DFT results

Fe₄Ga₉Y₁₁ (space group #65)
functional: r2SCAN meta-GGA
Fermi-level density of states: 0.45 per eV per atom